Simulation summary

Li2VNbO6 in R3 was studied in DFT (PBEsol), where its ΔEf equals -2.49 eV/atom.
Within DFT-LDA, Ge6Si5C in P3m1 is found to have a ΔEf of 0.25 eV/atom.
Within MACE-MPA-0 (machine-learned potential), AlBa2NbO6 in P4/mmm is found to have a ΔEf of -2.96 eV/atom.
CuIr in R-3m was studied in DFT (PBEsol), where its ΔEf equals 0.12 eV/atom.
Within PET-OMat-S (machine-learned potential), ordered In0.5Ga0.5P0.5As0.5 in P3m1 is found to have a ΔEf of -0.24 eV/atom.
SnSi5C6 in P3m1 was studied in PET-OMat-S (machine-learned potential), where its ΔEf equals 0.01 eV/atom.
Within DFT-LDA, Pb3HfZr2O9 in Cmmm is found to have a ΔEf of -2.82 eV/atom.
CNbTa in P3m1 (ordered P3m1 structure with 33% unlike-atom pairs) was studied in DFT (PBE) (remark: doubtful: it includes the strain energy of another functional's geometry), where its ΔEf equals -0.61 eV/atom.